## elementary step MoCl₅* → MoCl₄* + Cl* on tetragonal MoSi₂(112) (Si termination) with N(CH₃)₂ pre-adsorbed at 3.2 per nm², A = 1.24 nm²
rev-vdW-DF2 results
remark: this method missed its lab check on clean surfaces' barriers
activation barrier from the adsorbed reactant: 0.31 eV
energy of the transition state relative to the gas-phase reactant: -2.12 eV
energy of the transition state less that on the clean surface, both relative to the gas: 1.28 eV

## hydroxylated α-Al2O3(0001), with 15.3 bridging OH per nm², loss peak (mostly the rock of CH3 bonded to N) in the infrared difference spectrum (after less before, reacting groups only, field normal to the surface, 20 cm-1 line width) of the step O-H* + O-SiMe2(NMe2)* → (O)2SiMe2* + HNMe2 (earlier: SiMe2(NMe2)2 binds at O-H and loses NMe2 as HNMe2), 1.4 nm² cell
r2SCAN+rVV10 results
remark: not checked against measurements; the product may have lower forms
infrared intensity lost (per cell, as that of one line of the same height): 4.3 km/mol